Simulation summary

## skutterudite Sn3Ir2Se3 (31-42)
r2SCAN+rVV10 results
surface energy per unit area: 1.3 J m-2

## Ti2MoFe (space group Fm-3m), (331) surface
r2SCAN results
surface energy per unit area: 2.4 J m-2

## trigonal In2MoO6 (01-11) (space group P321, trigonal)
r2SCAN results
surface energy per unit area: 1.0 J m-2

## tetragonal La32NTe23 (100) (space group I-4, tetragonal)
r2SCAN+rVV10 results
surface energy per unit area: 0.9 J m-2

## SrPoO3 (space group Pna21), (001) surface
r2SCAN results
remark: may be polar
surface energy per unit area: 0.6 J m-2

## monoclinic Sc8ThGe2S8 (113) (space group P2/m, monoclinic)
r2SCAN results
surface energy per unit area: 0.7 J m-2

## monoclinic Cs8HfMo6O24 (010) (space group C2/m, monoclinic)
r2SCAN results
surface energy per unit area: 0.2 J m-2

## monoclinic PdRuSbTe3 (001) (space group Pm, monoclinic)
r2SCAN+rVV10 results
surface energy per unit area: 0.8 J m-2

## Cu11Au7Si2 (space group P1), (1-11) surface
r2SCAN results
surface energy per unit area: 1.2 J m-2

## tetragonal CsScO2 (001) (space group P4/nmm, tetragonal)
r2SCAN results
surface energy per unit area: 0.1 J m-2

## tetragonal V7Ir (112) (space group I4/mmm, tetragonal)
r2SCAN results
surface energy per unit area: 3.1 J m-2

## MgSi2C2 (space group R-3m), (0001) surface
r2SCAN results
remark: may be polar
surface energy per unit area: 2.3 J m-2

## tetragonal V3RuSi8 (113) (space group P4/mmm, tetragonal)
LDA results
surface energy per unit area: 2.3 J m-2

## monoclinic Cs3InS3 (11-1) (space group C2/m, monoclinic)
r2SCAN+rVV10 results
surface energy per unit area: 0.2 J m-2

## hexagonal PrPdSb (10-13) (space group P6_3/mmc, hexagonal)
r2SCAN results
surface energy per unit area: 1.0 J m-2

## Sr2La3Ge3 (space group P63/mcm), (10-12) surface
r2SCAN results
surface energy per unit area: 0.6 J m-2

## triclinic Sn2(AsO4)(PO4)(OH)2·2H2O (001) (space group P1, triclinic)
r2SCAN results
surface energy per unit area: 0.4 J m-2

## rhombohedral Sr2PbSnTe4 (01-15) (space group R-3m, rhombohedral)
r2SCAN results
surface energy per unit area: 0.3 J m-2

## monoclinic LiCaAlN2 (100) (space group P2/m, monoclinic)
r2SCAN results
surface energy per unit area: 1.3 J m-2

## orthorhombic CaRuO4 (111) (space group Pbcn, orthorhombic)
r2SCAN+rVV10 results
surface energy per unit area: 0.6 J m-2

## orthorhombic La3Cu4Si4 (001) (space group Immm, orthorhombic)
r2SCAN results
surface energy per unit area: 0.5 J m-2

## Sr3HfTiGeO9 (space group P3m1), (11-20) surface
r2SCAN results
surface energy per unit area: 1.4 J m-2

## orthorhombic rubidium metatitanate (Rb2TiO3) (space group Cmce, orthorhombic), (001) slab
r2SCAN results
surface energy per unit area: 0.3 J m-2

## orthorhombic ScTi5N3 (103) (space group Imma, orthorhombic)
r2SCAN results
surface energy per unit area: 2.0 J m-2

## cubic Ta3Co4Be7B (311) (space group Fm-3m, cubic), spin-paired calculation
r2SCAN results
surface energy per unit area: 3.0 J m-2

## triclinic ScHf7N10 (1-20) (space group P1, triclinic)
r2SCAN results
surface energy per unit area: 1.4 J m-2

## trigonal Hf2Ru (0001) (space group P-3m1, trigonal)
PBEsol results
surface energy per unit area: 2.0 J m-2

## Ba13Au14Bi14 (space group P-3), (2-1-11) surface
r2SCAN results
surface energy per unit area: 0.5 J m-2

## monoclinic GdIn23As8Se24 (001) (space group Cm, monoclinic)
r2SCAN+rVV10 results
remark: perhaps lowered by a distortion
surface energy per unit area: 0.5 J m-2

## orthorhombic KCu5Si3 (010) (space group Cmcm, orthorhombic)
PBEsol results
surface energy per unit area: 1.0 J m-2

## ZnTiN2 (space group Pna21), (210) surface
r2SCAN+rVV10 results
surface energy per unit area: 2.0 J m-2

## hexagonal TbNiP (11-24) (space group P6_3/mmc, hexagonal), spin-paired calculation
r2SCAN results
surface energy per unit area: 1.6 J m-2